1. cubic ordered Zr0.5Ti0.5Zn2 [#216], (001)-plane biaxial strain: +2.25%: hybrid DFT (HSE06) density of states within about 0.2 eV of the Fermi energy 0.291 states/eV per atom, spin polarization around the Fermi energy -0.63 %, largest atomic spin magnetic moment 1.620 Bohr magnetons, strain-induced change in total energy 10.42 meV atom⁻¹, ⟨σ∥⟩ (tension positive) 4.369 GPa